{"compound": "CsYIn2I4Br2", "space_group": "P1", "system": "+2% uniaxial strain along [001], other dimensions held", "method": "evGW0@r²SCAN", "computed minimum direct energy gap [eV]": 4.277}